Simulation summary

## SnGeSi8 (P1), neutral Si interstitial, 30-atom cell
r2SCAN results
largest displacement magnitude among host-lattice atoms: 0.330 angstrom

## Sc2SnN (P63/mmc), (11-20) surface, 8.2 Å film
HSE06 results
calculated VBM–CBM gap: 0.00 eV